| Crystal | Symmetry | Method | Result |
|---|---|---|---|
| pyrochlore Y2Ti2O7 | Fd-3m | G0W0 with the Bethe-Salpeter equation (from r²SCAN) | calculated optical band gap (G0W0-BSE) 4.40 eV; lowest direct excitonic transition energy from G₀W₀ and the Bethe–Salpeter equation 4.43 eV; calculated excitonic binding energy entering the optical bandgap 0.41 eV |
| (11-23) Pd3S8 surface | No. 148 | RPBE | surface energy σ 0.12 J m⁻² |